Relaxed structures from a DFT study of these cases:
- an O vacancy with added H near the interface of SiO2 on Si(001)
- an O vacancy near the interface of SiO2 on Si(001)

They can include metastable forms and reference structures, such as a clean host or a free molecule. Learned potentials proposed many of the starting structures, and made any amorphous part.

A periodic cell (H7O85Si166, net moment 1 μB), relaxed in r2SCAN:
258
Lattice="12.1738 0 0 0 12.1738 0 -0.3008 0.1299 29.8115" pbc="T T T"
O 5.984 6.074 0.101
Si 9.368 11.253 0.108
O 3.817 1.396 0.206
Si 2.471 8.952 0.399
Si 2.267 0.93 0.536
O 10.426 10.09 0.472
Si 4.499 5.552 0.642
Si 11.737 7.68 0.628
Si 7.123 10.571 0.625
Si 5.296 1.927 0.694
Si 11.916 3.914 0.724
Si 7.471 6.623 0.673
Si 9.567 3.289 0.883
O 9.891 0.308 1.007
Si 2.331 10.987 1.674
Si 3.527 7.344 1.819
Si 6.121 0.085 1.918
Si 1.124 2.442 1.943
Si 7.212 8.596 1.929
Si 10.916 9.435 1.918
Si 8.425 4.97 2.031
Si 12.112 5.872 1.978
Si 4.835 3.739 2.072
Si 9.67 1.401 2.21
Si 4.18 11.567 3.14
Si 5.333 8.017 3.235
Si 0.522 10.424 3.157
Si 2.926 3.149 3.31
Si 1.773 6.648 3.255
Si 9.049 9.101 3.327
Si 7.813 0.697 3.426
Si 11.588 1.792 3.442
Si 6.655 4.292 3.409
Si 10.258 5.562 3.382
Si 1.131 8.558 4.538
Si 3.552 1.228 4.555
Si 6.003 6.19 4.636
Si 4.757 9.812 4.623
Si 10.886 3.688 4.689
Si 2.373 4.927 4.718
Si 8.448 10.971 4.663
Si -0.044 12.119 4.714
Si 7.215 2.489 4.783
Si 9.661 7.351 4.755
Si 1.783 0.621 6.008
Si 5.338 1.845 6.011
Si 0.529 4.317 6.043
Si 4.211 5.542 6.032
Si 11.529 7.982 6.016
Si 2.934 9.167 5.968
Si 6.6 10.379 6.004
Si 10.265 11.568 6.041
Si 9.074 3.082 6.072
Si 7.809 6.747 6.055
Si 5.988 0.032 7.37
Si 9.673 1.24 7.393
Si 1.152 2.466 7.363
Si 4.787 3.69 7.37
Si 8.438 4.912 7.406
Si -0.067 6.146 7.389
Si 3.572 7.365 7.373
Si 7.211 8.573 7.403
Si 10.883 9.769 7.414
Si 2.358 10.981 7.372
Si 7.822 0.65 8.727
Si 11.5 1.87 8.735
Si 2.969 3.095 8.728
Si 6.609 4.28 8.749
Si 10.275 5.532 8.746
Si 1.759 6.736 8.746
Si 4.17 11.593 8.736
Si 5.393 7.953 8.759
Si 9.046 9.161 8.769
Si 0.534 10.41 8.753
Si -0.069 0.072 10.113
Si 3.574 1.27 10.085
Si 7.229 2.466 10.112
Si 10.9 3.699 10.102
Si 2.378 4.906 10.109
Si 5.995 6.103 10.117
Si 9.638 7.318 10.128
Si 1.129 8.564 10.085
Si 4.784 9.787 10.099
Si 8.439 11.017 10.098
Si 11.481 7.942 11.445
Si 2.954 9.159 11.432
Si 6.602 10.423 11.447
Si 1.755 0.697 11.467
Si 5.394 1.862 11.464
Si 9.063 3.1 11.458
Si 0.57 4.279 11.47
Si 4.183 5.503 11.507
Si 7.813 6.694 11.499
Si 10.264 11.649 11.456
Si 2.355 11.004 12.739
Si 6.015 0.064 12.845
Si 9.689 1.314 12.842
Si -0.03 6.113 12.788
Si 3.554 7.36 12.829
Si 7.169 8.574 12.762
Si 10.838 9.784 12.755
Si 1.179 2.492 12.911
Si 4.793 3.656 12.868
Si 8.435 4.862 12.893
Si 0.523 10.369 14.045
Si 10.351 5.494 14.14
Si 8.972 9.223 14.08
Si 4.147 11.576 14.132
Si 7.854 0.75 14.197
Si 1.759 6.703 14.205
Si 5.375 8 14.165
Si 11.496 1.911 14.258
Si 3.026 3.044 14.319
Si 6.582 4.236 14.279
Si 9.688 7.391 15.326
Si -0.107 12.132 15.447
Si 5.983 6.179 15.483
Si 1.116 8.583 15.453
Si 8.392 11.052 15.475
Si 3.59 1.119 15.634
Si 2.474 4.941 15.633
Si 4.773 9.806 15.557
Si 10.934 3.759 15.661
Si 7.164 2.416 15.766
Si 7.954 6.618 16.633
Si 11.309 8.374 16.64
Si 1.775 0.121 16.814
Si 2.83 9.375 16.831
Si 6.44 10.946 16.792
Si 10.323 11.312 16.782
Si 8.903 3.595 16.904
Si 5.539 1.073 17.008
Si 0.647 4.453 17.004
Si 4.308 5.598 17.007
O 8.318 5.11 17.161
O 10.786 9.804 17.281
O 2.306 10.836 17.353
H 4.783 4.363 17.702
O 0.331 5.902 17.707
O 7.858 7.683 17.867
H 10.097 12.151 17.989
O 1.257 0.837 18.184
O 1.031 3.442 18.238
O 3.062 8.436 18.171
O 6.857 10.187 18.203
O 9.263 3.139 18.437
Si 4.136 7.301 18.659
Si 7.021 8.689 18.807
Si 11.695 6.413 19.023
H 11.285 7.823 18.978
O 5.539 8.068 18.963
Si 1.574 2.154 19.052
O 10.361 5.515 19.121
Si 4.598 1.38 19.208
O 3.189 2.23 19.248
Si 9.654 4.161 19.643
O 4.31 12.048 19.799
O 3.713 6.673 20.107
O 5.616 2.149 20.211
O 7.845 8.799 20.191
O 0.539 6.269 20.269
O 0.776 2.001 20.456
O 10.73 3.411 20.55
O 8.348 4.605 20.452
H 2.146 10.987 20.592
O 6.022 5.685 20.844
Si 3.475 11.4 21.049
O 10.591 0.86 21.146
O 7.997 1.464 21.079
O 8.713 11.134 21.098
Si 11.529 2.193 21.208
Si 4.648 6.345 21.401
H 2.131 8.472 21.409
Si 6.549 2.02 21.527
Si 8.137 9.681 21.515
Si 9.104 0.425 21.64
Si 7.235 4.906 21.56
O 4.219 10.101 21.668
Si 0.603 6.852 21.771
O 11.385 7.63 22.058
O 1.878 7.807 22.053
O 3.335 0.346 22.209
O 6.722 3.493 22.172
O 5.048 7.694 22.188
O 6.742 9.789 22.314
O 3.939 5.248 22.357
O 9.245 9.021 22.47
O 5.857 1.041 22.631
Si 5.244 9.245 22.578
O 11.774 2.625 22.749
O 0.731 5.571 22.734
O 7.777 5.83 22.777
Si 4.335 1.125 23.21
O 3.911 2.676 23.166
O 9.986 4.57 23.22
Si 10.425 8.224 23.207
O 9.01 0.481 23.256
Si 3.858 4.217 23.603
Si 10.983 3.479 23.877
Si 8.963 5.647 23.863
O 9.752 7.037 24.088
O 11.303 9.141 24.221
O 4.986 9.428 24.175
Si 1.058 5.221 24.267
O 2.444 4.425 24.352
O 11.282 0.229 24.462
Si 9.82 0.902 24.581
O 4.24 0.44 24.681
O 10.036 2.493 24.734
O 5.033 4.506 24.688
O -0.115 4.241 24.818
O 1.686 11.997 24.953
O 1.124 6.599 25.087
O 4.808 7.049 25.119
O 8.398 5.12 25.273
Si 5.434 8.504 25.435
O 7.061 8.488 25.589
Si 0.211 12.158 25.604
Si 11.179 9.373 25.832
Si 3.075 12.272 25.754
O 9.038 0.411 25.882
Si 4.941 5.622 25.86
O 9.583 9.426 26.079
O -0.246 10.747 26.299
Si 1.109 7.361 26.509
O 2.254 8.507 26.499
O 0.307 1.319 26.561
O 11.857 8.131 26.643
Si 8.07 9.255 26.609
O 2.904 1.392 26.723
Si 7.747 5.069 26.743
O 6.278 5.742 26.749
O 3.292 10.997 26.719
O 3.666 5.279 26.774
O 7.441 10.734 26.825
O 4.814 8.975 26.861
O 7.453 3.543 27.171
Si 3.318 9.471 27.244
Si 8.263 12.08 27.183
Si 1.553 1.931 27.45
O 1.752 3.553 27.608
O 1.381 6.215 27.642
O 7.262 1.027 27.755
Si 2.478 5.009 27.826
O 8.73 5.858 27.769
O 8.175 8.455 28.007
Si 7.282 2.511 28.395
O 9.321 11.726 28.353
Si 8.744 7.144 28.789
O 3.024 9.378 28.836
O 1.27 1.216 28.878
H -0.157 4.285 29.127
O 5.891 2.615 29.235
H 6.036 10.483 29.194
O 8.561 2.795 29.337
O 3.173 5.134 29.285
O 10.274 7.42 29.316
O 0.673 8.463 29.807

A periodic cell (H7O85Si166, net moment 1 μB), relaxed in r2SCAN:
258
Lattice="12.1738 0 0 0 12.1738 0 -0.3008 0.1299 29.8115" pbc="T T T"
O 5.978 6.07 0.098
Si 9.364 11.254 0.091
O 3.82 1.382 0.207
Si 2.472 8.949 0.397
Si 2.267 0.925 0.536
O 10.426 10.1 0.473
Si 4.484 5.557 0.625
Si 11.734 7.68 0.627
Si 7.122 10.562 0.621
Si 5.298 1.917 0.693
Si 11.916 3.908 0.735
Si 7.465 6.618 0.673
Si 9.567 3.287 0.891
O 9.872 0.317 0.988
Si 2.329 10.979 1.676
Si 3.525 7.339 1.823
Si 6.121 0.072 1.921
Si 7.209 8.587 1.934
Si 10.913 9.435 1.916
Si 1.122 2.429 1.952
Si 8.419 4.964 2.036
Si 12.106 5.87 1.981
Si 4.822 3.735 2.058
Si 9.665 1.391 2.21
Si 4.181 11.549 3.146
Si 5.332 7.999 3.244
Si 0.523 10.408 3.163
Si 2.928 3.131 3.315
Si 1.772 6.633 3.26
Si 9.049 9.084 3.33
Si 7.813 0.677 3.432
Si 11.586 1.769 3.446
Si 6.645 4.275 3.406
Si 10.255 5.546 3.389
Si 1.13 8.538 4.546
Si 3.553 1.208 4.564
Si 5.997 6.165 4.647
Si 4.755 9.791 4.633
Si 10.882 3.665 4.695
Si 2.372 4.906 4.724
Si 8.447 10.949 4.672
Si -0.042 12.098 4.724
Si 7.209 2.47 4.786
Si 9.657 7.333 4.764
Si 1.788 0.592 6.022
Si 5.34 1.816 6.025
Si 4.208 5.511 6.048
Si 11.529 7.954 6.025
Si 2.934 9.138 5.981
Si 6.599 10.351 6.015
Si 10.268 11.54 6.05
Si 9.069 3.057 6.081
Si 0.53 4.287 6.051
Si 7.806 6.72 6.065
Si 9.675 1.211 7.401
Si 1.153 2.434 7.376
Si 4.782 3.654 7.392
Si 8.433 4.885 7.421
Si -0.066 6.114 7.398
Si 3.568 7.332 7.391
Si 7.207 8.541 7.418
Si 10.884 9.738 7.424
Si 2.364 10.948 7.391
Si 5.988 12.173 7.385
Si 7.828 0.611 8.735
Si 11.503 1.832 8.749
Si 2.966 3.046 8.757
Si 6.605 4.25 8.771
Si 10.279 5.495 8.756
Si 1.757 6.694 8.765
Si 5.389 7.92 8.78
Si 9.049 9.122 8.778
Si 0.537 10.37 8.767
Si 4.178 11.55 8.764
Si 3.567 1.214 10.122
Si 7.237 2.426 10.118
Si 10.905 3.662 10.116
Si 2.376 4.859 10.133
Si 5.983 6.073 10.145
Si 9.647 7.279 10.139
Si 1.129 8.523 10.103
Si 4.788 9.743 10.14
Si 8.442 10.974 10.109
Si -0.068 12.203 10.129
Si 1.745 0.62 11.514
Si 5.406 1.82 11.468
Si 9.071 3.053 11.468
Si 0.572 4.223 11.498
Si 4.168 5.472 11.544
Si 7.823 6.649 11.508
Si 11.488 7.894 11.469
Si 2.945 9.113 11.467
Si 6.624 10.372 11.479
Si 10.267 11.596 11.467
Si 9.691 1.257 12.846
Si -0.02 6.063 12.814
Si 7.211 8.516 12.797
Si 10.842 9.737 12.777
Si 2.32 10.919 12.814
Si 1.173 2.425 12.942
Si 4.816 3.616 12.87
Si 8.437 4.817 12.897
Si 3.519 7.326 12.884
Si 6.015 12.198 12.855
Si 10.354 5.446 14.149
Si 9.023 9.156 14.144
Si 0.48 10.271 14.149
Si 4.146 11.533 14.144
Si 7.854 0.708 14.202
Si 5.39 7.953 14.163
Si 11.486 1.812 14.287
Si 3.053 2.993 14.303
Si 6.598 4.2 14.299
Si 1.72 6.671 14.297
Si 9.777 7.331 15.382
Si 6.029 6.162 15.495
Si 4.794 9.756 15.54
Si 8.384 11.01 15.475
Si -0.143 12.041 15.537
Si 3.591 1.087 15.637
Si 10.93 3.686 15.634
Si 2.527 4.873 15.627
Si 0.984 8.495 15.637
Si 7.176 2.369 15.781
Si 8.014 6.604 16.666
Si 1.791 0.076 16.833
Si 2.852 9.328 16.794
Si 6.437 10.909 16.791
Si 8.916 3.561 16.913
Si 0.678 4.33 16.928
Si 10.241 11.25 16.872
Si 5.541 1.034 17.011
Si 4.354 5.562 17.023
O 8.283 5.06 17.136
O 2.414 10.815 17.315
O 10.51 9.72 17.448
O 0.39 5.784 17.595
Si 11.77 8.673 17.63
H 4.843 4.337 17.726
O 7.889 7.638 17.92
H 10.004 12.17 18.017
O 3.111 8.41 18.142
O 1.294 0.73 18.242
O 1.022 3.322 18.163
O 6.891 10.165 18.197
O 9.316 3.189 18.459
H 0.535 9.393 18.543
Si 11.656 6.56 18.694
Si 4.182 7.296 18.651
Si 7.063 8.682 18.829
O 10.315 5.675 18.939
Si 1.588 2.095 19.041
O 5.576 8.067 18.979
Si 4.606 1.369 19.205
O 3.198 2.216 19.22
Si 9.727 4.302 19.581
O 4.332 12.051 19.823
O 0.349 6.579 20.066
O 3.724 6.737 20.128
O 5.594 2.192 20.194
O 7.881 8.843 20.215
O 0.796 2.023 20.45
O 10.876 3.61 20.457
O 8.452 4.715 20.457
H 2.114 11.062 20.575
O 6.092 5.762 20.769
O 10.551 1.02 21.049
O 7.957 1.484 21.038
Si 11.538 2.314 21.143
H 2.392 8.105 21.084
O 8.774 11.188 21.124
Si 3.445 11.424 21.056
Si 4.727 6.391 21.373
Si 6.535 2.076 21.503
Si 7.287 4.977 21.519
Si 8.125 9.76 21.531
Si 9.113 0.514 21.611
Si 0.501 7.074 21.592
O 1.691 8.156 21.741
O 4.161 10.115 21.683
O 11.283 7.767 22.022
O 6.749 3.563 22.104
O 3.337 0.381 22.213
O 5.088 7.739 22.18
O 4.036 5.268 22.297
O 6.692 9.918 22.251
O 0.752 5.783 22.549
O 5.849 1.133 22.638
O 9.137 9.088 22.579
Si 5.232 9.302 22.567
O 11.754 2.704 22.697
O 7.754 5.899 22.77
O 9.057 0.628 23.227
Si 4.323 1.174 23.21
O 3.864 2.717 23.17
O 9.916 4.586 23.181
Si 10.368 8.293 23.23
Si 3.863 4.271 23.558
Si 10.985 3.563 23.833
Si 8.938 5.688 23.855
Si 1.055 5.402 24.089
O 9.757 7.058 24.093
O 2.43 4.586 24.216
O 11.274 9.196 24.228
O 5.008 9.457 24.173
O 11.306 0.267 24.447
Si 9.864 0.981 24.575
O 4.245 0.485 24.682
O -0.109 4.425 24.668
O 5.025 4.531 24.663
O 10.13 2.563 24.77
O 1.131 6.747 24.967
O 1.7 12.011 24.967
O 4.802 7.075 25.109
O 8.375 5.146 25.26
Si 5.44 8.525 25.432
O 7.066 8.501 25.597
Si 0.221 12.186 25.601
Si 3.091 0.126 25.762
Si 4.935 5.642 25.838
Si 11.174 9.412 25.839
O 9.063 0.461 25.859
O 9.583 9.442 26.108
O -0.256 10.787 26.305
Si 1.118 7.41 26.439
O 2.265 8.552 26.482
O 0.313 1.346 26.558
O 11.867 8.168 26.628
Si 8.065 9.28 26.619
O 2.911 1.418 26.732
Si 7.736 5.098 26.736
O 3.663 5.27 26.741
O 6.264 5.763 26.738
O 3.321 11.03 26.732
O 7.449 10.77 26.795
O 4.823 8.993 26.859
O 7.45 3.576 27.181
Si 3.33 9.498 27.244
Si 8.284 12.11 27.155
Si 1.555 1.949 27.454
O 1.373 6.226 27.537
O 1.742 3.57 27.607
O 7.282 1.054 27.733
O 8.72 5.899 27.749
Si 2.465 5.031 27.787
O 8.156 8.492 28.028
O 9.324 11.731 28.336
Si 7.289 2.528 28.392
Si 8.732 7.169 28.788
O 3.026 9.383 28.834
O 1.271 1.227 28.88
H -0.156 4.274 29.137
O 5.898 2.606 29.237
H 6.027 10.471 29.194
O 8.566 2.808 29.337
O 3.15 5.19 29.252
O 10.266 7.433 29.316
O 0.675 8.453 29.808

A periodic cell (H7O85Si166, net moment 1 μB), relaxed in r2SCAN:
258
Lattice="12.1738 0 0 0 12.1738 0 -0.3008 0.1299 29.8115" pbc="T T T"
O 0.949 8.331 0
O 5.967 6.084 0.086
O 3.799 1.411 0.203
Si 9.351 11.241 0.164
Si 2.445 8.951 0.401
Si 2.255 0.929 0.543
O 10.406 10.07 0.497
Si 4.481 5.559 0.624
Si 11.717 7.673 0.634
Si 7.103 10.579 0.65
Si 5.28 1.946 0.682
Si 11.9 3.919 0.721
Si 7.457 6.627 0.651
Si 9.553 3.288 0.889
O 9.896 0.289 1.059
Si 2.317 10.991 1.678
Si 3.509 7.347 1.813
Si 6.103 0.109 1.919
Si 1.11 2.453 1.941
Si 7.197 8.594 1.929
Si 10.905 9.424 1.942
Si 8.409 4.981 2.023
Si 12.095 5.872 1.984
Si 4.817 3.755 2.066
Si 9.661 1.413 2.231
Si 4.163 11.589 3.141
Si 5.313 8.028 3.231
Si 0.506 10.44 3.161
Si 2.908 3.171 3.307
Si 1.754 6.664 3.255
Si 9.026 9.113 3.335
Si 7.791 0.724 3.432
Si 6.636 4.315 3.403
Si 10.236 5.58 3.382
Si 11.578 1.82 3.454
Si 1.114 8.578 4.537
Si 3.534 1.254 4.554
Si 5.98 6.208 4.637
Si 4.742 9.832 4.615
Si 10.868 3.715 4.697
Si 2.354 4.948 4.721
Si 8.431 10.995 4.661
Si 12.119 12.141 4.716
Si 7.197 2.52 4.785
Si 9.64 7.369 4.76
Si 1.768 0.653 6.012
Si 5.319 1.88 6.01
Si 4.187 5.571 6.035
Si 11.509 8.009 6.015
Si 2.915 9.198 5.961
Si 6.581 10.409 5.997
Si 10.251 11.598 6.036
Si 9.054 3.114 6.078
Si 0.509 4.351 6.051
Si 7.785 6.773 6.055
Si 5.976 0.067 7.359
Si 9.662 1.27 7.391
Si 1.133 2.499 7.368
Si 4.763 3.721 7.375
Si 8.417 4.947 7.411
Si 12.085 6.183 7.395
Si 3.546 7.403 7.367
Si 7.188 8.606 7.395
Si 10.866 9.8 7.409
Si 2.348 11.012 7.371
Si 7.811 0.679 8.717
Si 11.481 1.91 8.741
Si 2.946 3.132 8.739
Si 6.584 4.324 8.748
Si 1.736 6.784 8.747
Si 5.362 8.007 8.747
Si 0.517 10.449 8.745
Si 4.163 11.636 8.73
Si 10.25 5.58 8.753
Si 9.022 9.198 8.758
Si -0.09 0.105 10.111
Si 3.554 1.299 10.089
Si 7.221 2.501 10.087
Si 10.881 3.749 10.104
Si 2.357 4.956 10.108
Si 5.958 6.164 10.098
Si 9.612 7.374 10.134
Si 1.113 8.616 10.088
Si 4.777 9.843 10.101
Si 8.417 11.045 10.096
Si 5.396 1.894 11.434
Si 9.034 3.154 11.446
Si 11.459 8.012 11.448
Si 2.943 9.234 11.426
Si 10.239 11.68 11.448
Si 1.731 0.72 11.473
Si 0.551 4.342 11.471
Si 4.159 5.573 11.501
Si 7.76 6.766 11.483
Si 6.593 10.461 11.469
Si 5.994 0.114 12.847
Si 9.649 1.349 12.808
Si 4.808 3.704 12.803
Si 8.379 4.938 12.849
Si -0.046 6.192 12.784
Si 3.553 7.454 12.82
Si 7.155 8.622 12.812
Si 10.823 9.844 12.788
Si 2.318 11.039 12.783
Si 1.158 2.534 12.885
Si 10.279 5.597 14.071
Si 8.972 9.267 14.129
Si 0.486 10.426 14.125
Si 4.127 11.637 14.146
Si 7.829 0.803 14.197
Si 11.456 1.936 14.201
Si 3.056 3.077 14.221
Si 1.747 6.848 14.185
Si 5.346 8.064 14.222
Si 6.553 4.296 14.264
Si 2.535 5.017 15.429
Si 9.705 7.438 15.391
Si 10.809 3.807 15.492
Si 5.968 6.215 15.519
Si 8.372 11.117 15.488
Si -0.137 12.23 15.496
Si 3.58 1.206 15.621
Si 1.071 8.651 15.579
Si 4.723 9.892 15.611
Si 7.13 2.481 15.756
Si 0.638 4.383 16.509
Si 7.962 6.639 16.663
Si 6.427 11.006 16.815
Si 10.288 11.378 16.814
Si 1.744 0.348 16.855
Si 8.88 3.629 16.893
Si 11.278 8.39 16.861
Si 2.768 9.559 16.929
Si 5.509 1.135 17.026
Si 4.222 5.659 16.981
O 8.375 5.156 17.242
O 10.74 9.88 17.322
O 2.245 11.045 17.444
H 4.633 4.431 17.731
O 0.549 5.576 17.66
O 7.873 7.734 17.869
H 10.047 12.216 18.019
O 1.261 1.307 18.097
H 11.439 7.663 18.132
O 3.035 8.58 18.245
O 6.869 10.234 18.216
O 9.232 3.027 18.372
Si 4.088 7.382 18.628
Si 7.003 8.723 18.794
O 5.52 8.099 18.87
Si 0.255 5.122 19.183
Si 4.639 1.327 19.282
O 10.823 4.983 19.287
Si 1.611 2.188 19.412
O 1.084 3.727 19.387
O 3.232 2.15 19.535
Si 9.75 3.841 19.68
O 4.398 11.964 19.805
O 3.772 6.702 20.096
O 5.749 2.045 20.22
O 0.739 6.288 20.166
O 7.747 8.76 20.221
O 8.51 4.536 20.434
O 0.792 1.51 20.647
O 10.598 2.813 20.552
H 2.225 10.903 20.588
O 6.137 5.658 20.763
Si 3.553 11.299 21.046
O 8.112 1.415 21.196
H 2.537 7.951 21.212
O 8.562 11.054 21.205
Si 4.747 6.269 21.343
Si 11.544 1.807 21.357
O 10.644 0.465 21.478
Si 7.349 4.868 21.496
Si 6.641 1.973 21.566
Si 8.101 9.559 21.577
O 4.327 10 21.63
Si 0.679 6.861 21.673
Si 9.071 0.266 21.82
O 1.866 7.931 21.902
O 11.449 7.586 21.989
O 6.795 3.481 22.131
O 3.437 0.234 22.221
O 4.024 5.127 22.234
O 5.061 7.577 22.227
O 9.292 8.905 22.417
O 6.78 9.593 22.488
O 0.784 5.564 22.638
Si 5.245 9.13 22.627
O 5.926 1.033 22.687
O 7.86 5.803 22.719
O 11.822 2.52 22.783
O 3.919 2.608 23.141
Si 4.386 1.069 23.221
O 10.022 4.486 23.168
Si 10.495 8.149 23.154
O 8.898 0.367 23.429
Si 3.899 4.163 23.532
Si 9.026 5.588 23.823
Si 11.019 3.419 23.862
O 9.855 6.952 24.049
Si 1.092 5.216 24.178
O 11.335 9.095 24.175
O 4.9 9.349 24.202
O 2.487 4.432 24.261
O 11.259 0.186 24.486
O 5.064 4.471 24.623
O 4.261 0.414 24.703
Si 9.807 0.872 24.659
O 10.054 2.466 24.733
O -0.07 4.231 24.75
O 1.688 11.976 24.943
O 1.156 6.591 25.008
O 8.441 5.081 25.237
O 4.783 6.995 25.157
Si 5.403 8.455 25.465
O 7.033 8.471 25.588
Si 0.213 12.109 25.603
Si 4.953 5.544 25.835
Si 11.185 9.321 25.784
Si 3.076 12.243 25.753
O 9.093 0.469 26.019
O 9.583 9.387 26.015
O -0.231 10.683 26.275
Si 1.117 7.322 26.448
O 2.246 8.483 26.482
O 0.303 1.266 26.567
O 11.852 8.068 26.59
Si 8.075 9.238 26.576
O 2.898 1.357 26.73
Si 7.782 5.023 26.709
O 3.695 5.144 26.749
O 6.302 5.669 26.705
O 3.286 10.966 26.713
O 7.465 10.724 26.801
O 4.798 8.934 26.892
O 7.501 3.495 27.151
Si 3.299 9.444 27.245
Si 8.252 12.066 27.24
Si 1.544 1.888 27.455
O 1.737 3.509 27.616
O 1.401 6.163 27.563
O 8.735 5.839 27.744
O 7.222 0.993 27.807
Si 2.486 4.957 27.797
O 8.193 8.443 27.975
Si 7.272 2.498 28.399
O 9.296 11.7 28.411
Si 8.739 7.129 28.765
O 2.989 9.367 28.832
O 1.255 1.182 28.886
H -0.173 4.304 29.126
O 5.872 2.645 29.221
H 6.044 10.5 29.198
O 3.163 5.141 29.26
O 10.261 7.407 29.318
O 8.54 2.778 29.356
